Computed values

crystal  system  theory  average length of the bonds undergoing the stretching vibration [Å]
(101)-oriented alpha-cristobalite SiO<sub>2</sub> with 4.9 Q3 Si-OH surface sites per nm²  band of the Si-O stretch of OH bonded to Si (mixed with the motion of the slab's own bonds; 2 modes per cell) at the reacting site before the step O-SiH2I* + H2O → O-SiH2(OH)* + HI (earlier: SiH2I2 binds at O-H and loses I as HI), 1.6 nm² per periodic cell  rev-vdW-DF2  1.640